DFT results

hybrid DFT (HSE06) run on β-Ga2O3 (space group C2/m, no. 12), iron–hydrogen complex (Fe_Ga–H_i), charge +1, spin 5/2, on the Ga site with 6 O at a mean 2.00 Å, about Cs symmetry, nucleus: Ga with 4 O at 1.83 to 1.85 Å, 3.31 Å from the atom with the most spin, mean of 2 alike (remark: the isotropic part lacks core polarization) finished: A_iso(⁶⁹Ga) = 5.84 MHz, axial hyperfine coupling constant b of ⁶⁹Ga (with A∥ = a + 2b) = 0.85 MHz
PBEsol on HSE06 geometries run on zinc-blende GaAs, arsenic–gallium divacancy (V_As–V_Ga), charge +1, spin 1/2, about Cs symmetry, nucleus: Ga with 4 As at 2.41 to 2.51 Å, 4.6 Å from the atom with the most spin, mean of 2 alike (remark: sensitive to the k-mesh; rough, as it's sensitive to the k-mesh; the isotropic part lacks core polarization) finished: A_iso(⁶⁹Ga) = -10.7 MHz, axial hyperfine coupling constant b of ⁶⁹Ga (with A∥ = a + 2b) = -0.36 MHz
r2SCAN on HSE06 geometries run on InGaZnO4 (space group P2/m, no. 10), silicon–fluorine complex (Si_Ga–F_i), Ga and Zn ordered in rows, charge +1, spin 1/2, about C1 symmetry, nucleus: Ga with 4 O at 1.82 to 1.86 Å, 1.82 Å from the atom with the most spin (remark: a lower, rearranged state exists; the isotropic part lacks core polarization; in a test radical the isotropic part was over 25% off the all-electron value) finished: A_iso(⁶⁹Ga) = -74.9 MHz, axial hyperfine coupling constant b of ⁶⁹Ga (with A∥ = a + 2b) = -0.89 MHz
PBEsol on HSE06 geometries run on wurtzite GaN (space group P63mc), Mn on Ga's site, charge +2, spin 1, about C3v symmetry, nucleus: Ga with 4 N at 1.94 to 1.97 Å, 6.08 Å from the atom with the most spin, mean of 6 alike (remark: the isotropic part lacks core polarization) finished: A_iso(⁶⁹Ga) = 1.22 MHz, axial hyperfine coupling constant b of ⁶⁹Ga (with A∥ = a + 2b) = 0.11 MHz
DD-PBE0 on HSE06 geometries run on cubic GaP, gallium–phosphorus divacancy (V_Ga–V_P), charge -3, spin 1/2, about Cs symmetry, nucleus: Ga with 4 P at 2.35 to 2.37 Å, 3.98 Å from the atom with the most spin (remark: the isotropic part lacks core polarization) finished: A_iso(⁶⁹Ga) = 132 MHz, axial hyperfine coupling constant b of ⁶⁹Ga (with A∥ = a + 2b) = 5.35 MHz